We ran r2SCAN+U on Bi16CdNi7O48 (C2/m) and found that its heat of formation is -1.06 eV per atom. When the (210) surface of Zr5RuSb2 (Pbcn) is calculated with PBEsol, the WF is 3.91 eV. We ran r²SCAN on hexagonal TaGa<sub>2</sub> (P6<sub>3</sub>/mmc, no. 194) and found that its mean atomic volume is 15.3 Å^3/atom. We ran r2SCAN+U on trigonal BaMg<sub>2</sub>V<sub>2</sub>O<sub>8</sub> (P-3, no. 147) and found that its mass per unit volume is 3.14 g/cc and its formation energy with respect to competing phases is 62 meV/atom.